DFT results

At the r2SCAN level, alpha-LiFeO2-type LiInO2 shows a root-mean-square displacement of Li along one axis at 0 K of 0.104 Å, a root-mean-square displacement of In along one axis at 0 K of 0.033 Å and a root-mean-square displacement of O along one axis at 0 K of 0.059 Å.
At the r2SCAN level, SnP2Se6 (R3) (remark: signs depend on the cell's orientation) shows a d22 (SHG) of 51.1 pm/V, a d33 (SHG) of -37.8 pm/V, a d11 (SHG) of 6.15 pm/V and a d31 (SHG) of 1.95 pm/V.
According to r2SCAN and r2SCAN+rVV10, Ag2CdSiTe2Se2 (C2) has a refractive index for light polarized at θ = 53° from z and φ = 180° from x of 2.813, a refractive index for polarisation parallel to the b-axis of 2.864 and a refractive index for light polarized at θ = 37° from z and φ = 0° from x of 2.934.
At the r2SCAN level, TlScMo2O8 (P-3m1) shows a calculated minimum direct band gap of 3.97 eV and a bandgap calculated with spin–orbit coupling (SOC) of 3.90 eV.
At the r2SCAN level, CuZn3InS5 (P1) shows a maximum polar LO phonon wavenumber of 350 cm^-1.
According to r2SCAN, Al(IO3)3 (P63) (remark: without LO-TO splitting) has a highest optical phonon frequency at Γ of 841 cm^-1.
At the r2SCAN level, Dy3(SeO3)4F (P63mc) (remark: has imaginary modes) shows an electronic dielectric constant of 3.05, a phonon contribution to the static permittivity of 4.35, an index of refraction (n) of 1.75, a birefringence δ of 0.021, a reflectance R (hν < Eg) of 0.074 and an αe of 30.5 Å³ per formula unit.
At the r2SCAN+rVV10 and r2SCAN level, SnGeS2 (Pmc21) (remark: signs depend on the cell's orientation) shows a piezoelectric constant d15 of -2.3 pC/N, a piezoelectric constant d24 of -5.9 pC/N, a piezoelectric constant d31 of -0.6 pC/N, a piezoelectric constant d32 of -2.0 pC/N and a piezoelectric constant d33 of -18.4 pC/N.
At the r2SCAN+rVV10 level, BaMgSbF (P4/nmm) (at 600 K) shows a single-grain lattice thermal conductivity κl (a axis, 100 nm grain) of 1.9 W/mK, a κL along b in a single 100 nm grain of 1.9 W/mK and a phonon thermal conductivity in the c direction inside one 100 nm grain of 1.1 W/mK.
According to HSE06+SOC, negative charge carriers (e⁻) in K3Nb3O6(BO3)2 (P31m) has a highest power factor normalised by the relaxation time at 300 K of 5.3 ×10¹⁰ W/(m K² s), a highest power factor normalised by the relaxation time at 600 K of 15 ×10¹⁰ W/(m K² s) and a highest power factor normalised by the relaxation time at 900 K of 30 ×10¹⁰ W/(m K² s).
At the r2SCAN+rVV10 level, In3Se4 (R-3m) shows a root-mean-square displacement of In along one axis at 298 K of 0.122 Å and a root-mean-square displacement of Se along one axis at 298 K of 0.114 Å.
At the r2SCAN level, Ti3Rh5 (Pbam) (remark: without LO-TO splitting) shows a highest optical phonon frequency at Γ of 275 cm^-1.
According to r2SCAN+U, double perovskite Ca2FeSbO6 has a root mean square displacement (RMSD) of Sb along the crystallographic a axis at 298 K of 0.052 Å, an rms displacement of Sb along the b axis at 298 K of 0.051 Å, a Sb c-axis RMS displacement at 298 K of 0.052 Å, a root mean square displacement (RMSD) of O along the crystallographic a axis at 298 K of 0.078 Å, an rms displacement of O along the b axis at 298 K of 0.079 Å and an O c-axis RMS displacement at 298 K of 0.079 Å.
According to r2SCAN+SOC, C16H8Cl2Cu2N4O2 (P-1) (remark: The undoped crystal's own electrons and holes change the coefficient by 10 μV/K or more up to 10¹⁹ per cm³ at 300 K, up to 10²⁰ at 600 K and up to 10²¹ at 900 K, and the second set's often at heavier doping and lower temperature too. Those values hang on the gap, and on giving electrons and holes the same relaxation time. r2SCAN usually makes a gap too narrow. HSE06 gives these bands a gap of 0.80 eV; The holes are so heavy that they may hop rather than move in bands, which the calculation assumes) has a ratio of electrical conductivity to relaxation time along the highest-conductivity axis at 300 K without doping of 0.044 ×10¹⁸ per Ω m s, a ratio of electrical conductivity to relaxation time along the highest-conductivity axis at 600 K without doping of 0.98 ×10¹⁸ per Ω m s, a ratio of electrical conductivity to relaxation time along the highest-conductivity axis at 900 K without doping of 3.0 ×10¹⁸ per Ω m s, an undoped σ/τ along the second-best conducting axis at 300 K of 0.022 ×10¹⁸ per Ω m s, an undoped σ/τ along the second-best conducting axis at 600 K of 0.24 ×10¹⁸ per Ω m s and an undoped σ/τ along the second-best conducting axis at 900 K of 0.44 ×10¹⁸ per Ω m s.
At the r2SCAN level, ZnScInS4 (Imma) (at 600 K) shows a single-grain lattice thermal conductivity κl (a axis, 100 nm grain) of 2.0 W/mK, a κL along b in a single 100 nm grain of 1.6 W/mK and a phonon thermal conductivity in the c direction inside one 100 nm grain of 1.6 W/mK.
According to r2SCAN, RhPTe (P213) has a root-mean-square displacement of Rh along one axis at 298 K of 0.056 Å, a root-mean-square displacement of P along one axis at 298 K of 0.063 Å and a root-mean-square displacement of Te along one axis at 298 K of 0.058 Å.